DFT results

Within DFT-PBE, NaCl-type LaS is found to have an electronic density of states near the Fermi level (within about 0.2 eV) of 0.580 states/eV per atom and a mean Fermi velocity ⟨v_F⟩ of 6.883 10⁵ m/s.

cubic TiNi4Al (space group No. 216) (under biaxial strain of -0.8% in the (001) plane) was studied in DFT (r2SCAN), where its electronic density of states near the Fermi level (within about 0.2 eV) equals 0.786 states/eV per atom, its strain-induced change in total energy equals 1.443 meV per atom and its mean biaxial stress (tension positive) equals -2.232 GPa.

Within revTPSS, oP10-CrB4 is found to have an electronic density of states near the Fermi level (within about 0.2 eV) of 0.075 states/eV per atom.

rhombohedral CrNbCN (space group No. 160) was studied in DFT-PBEsol (remark: doubtful), where its electronic density of states near the Fermi level (within about 0.2 eV) equals 0.251 states/eV per atom and its spin polarisation near the Fermi level equals -49.27 %.

HfNb (space group Cm) was studied in DFT-PBE, where its electronic density of states near the Fermi level (within about 0.2 eV) equals 1.446 states/eV per atom.

monoclinic ScNbNi2 (space group No. 6) (-1.2% axial strain in the [100] direction) was studied in DFT-PBEsol, where its electronic density of states near the Fermi level (within about 0.2 eV) equals 0.729 states/eV per atom, its mean Fermi velocity ⟨v_F⟩ equals 2.110 10⁵ m/s, its strain-induced change in total energy equals 0.854 meV per atom and its uniaxial stress (+ tensile, − compressive) equals -1.142 GPa.

tetragonal Sr2ZrNbO6 (space group No. 123) was studied in SCAN, where its electronic density of states near the Fermi level (within about 0.2 eV) equals 0.221 states/eV per atom.

cubic Mn6IrFeN2 (space group No. 225) was studied in PW91, where its electronic density of states near the Fermi level (within about 0.2 eV) equals 1.195 states/eV per atom, its spin polarisation near the Fermi level equals 12.20 % and its highest spin magnetic moment among all atomic sites equals 2.935 μB.

Within DFT-PBE, a freestanding sheet of WZrS4 is found to have an electronic density of states near the Fermi level (within about 0.2 eV) of 0.585 states/eV per atom.

Within vdW-DF, a sheet of MoVS4 (-1% uniaxial strain in its plane, at right angles to a shortest lattice vector) is found to have an electronic density of states near the Fermi level (within about 0.2 eV) of 0.570 states/eV per atom, a strain-induced change in total energy of 0.916 meV per atom and a uniaxial stress (tension positive) of -0.977 N/m.

Within DFT-PBEsol, orthorhombic CsNSe (space group No. 38) is found to have an electronic density of states near the Fermi level (within about 0.2 eV) of 0.814 states/eV per atom and a mean Fermi velocity ⟨v_F⟩ of 3.398 10⁵ m/s.

orthorhombic CuGaS2 (space group No. 31) was studied in AM05, where its electronic density of states near the Fermi level (within about 0.2 eV) equals 0.034 states/eV per atom.